First-principles data

Cs2CuF6 (Fm-3m), Rb substituting for Cs, 25% Rb / LDA (remark: doubtful: the average over energy may be far from the value at the Fermi level itself, and can even change the other way) / density of states within about 0.4 eV of the Fermi energy: 0.321 states/eV per atom / spin polarisation near the Fermi level: 92.65 %
Si2CGe (P3m1), neutral Ge-on-Si antisite (4-fold site), 36-atom cell / GFN1-xTB (tight binding) / density of states within about 0.4 eV of the Fermi energy: 0.084 states/eV per atom